{"formula": "Ti2InC MAX phase", "xc": "hybrid DFT (HSE06)", "density of states within about 0.2 eV of the Fermi level [states/eV per atom]": 0.225}
{"formula": "ordered Ta1.5Nb0.5W3Co", "sg": "#71", "xc": "DFT-PBEsol", "volume [Å³/atom]": 15}